DFT results

crystal; symmetry; case; method; remark; surface energy [J/m2]
InGa3N2Sb2; R3m; (11-20) surface plane, 7.6 Å film; DFT (r2SCAN); -; 0.05
V3Ru4Ni; I4/mmm; (100) surface plane, 10.5 Å film; SevenNet-l3i5 (machine-learned potential); -; 1.96
Ta6Al7; R-3m; (10-11) surface, 13.1 Å film; hybrid DFT (HSE06); doubtful: it includes the strain energy of another functional's geometry; 2.13
Fr2AgAuCl6; I4/mmm; (100) surface plane, 10.9 Å film; r2SCAN+rVV10; doubtful: it includes the strain energy of another functional's geometry; 0.23
Ta2VFe; Fm-3m; (110) surface plane, 8.7 Å film; hybrid DFT (HSE06); doubtful: it includes the strain energy of another functional's geometry; 2.85
LiCdPSe4; I-4; (100) surface, 6.2 Å film; DFT-PBEsol; -; 0.22
Ca6Pd5Ag; Cmmm; (010) surface plane, 14.9 Å film; SevenNet-0 (machine-learned potential); -; 0.50
CoWP2; P6_3/mmc; (11-20) surface plane, 4.9 Å film; PET-OMat-S (machine-learned potential); -; 1.91